Formula  Symmetry  Case  Method  Calculated min. direct gap [eV]
spinel Y<sub>2</sub>CdS<sub>4</sub>  #227  biaxially strained by +1% in the (001) plane, cell otherwise fixed  r2SCAN meta-GGA  1.577
In<sub>4</sub>P<sub>2</sub>AsSb  #115  at p = 8 GPa  r2SCAN meta-GGA  0.684
Hg5S4Te  I-4m2  -  r2SCAN0  0.604
perovskite KZnF<sub>3</sub>  -  -  HSE06@PBE  7.830